At the rev-vdW-DF2 level, solid In(iPr-guan)2(NMe2) (molecular crystal, P21/c symmetry, primitive-cell Z = 4, hypothetical structure with the Ga analogue as template) shows a mean bond length ⟨d(In–N)⟩ of 2.231 Å, a smallest intermolecular H–H separation of 2.19 Å, a minimum intermolecular C–H distance of 2.88 Å and a smallest intermolecular C–C separation of 3.58 Å.